Calculated properties

[r2SCAN+rVV10] SrO-terminated tetragonal SrTiO₃(001), initially bare, with 7.4 O per nm² each replaced by 2 F, reaction O(surface) + 2 HF(g) → 2 F(surface) + H2O(g), 1.21 nm² cell (remark: not checked against measurements; a rebuilt layer, which a real surface needn't reach): mean reaction energy between zero coverage and this coverage = -2.47 eV, average ΔE of reaction over the coverage range from 5.0 per nm² to the present coverage = -2.07 eV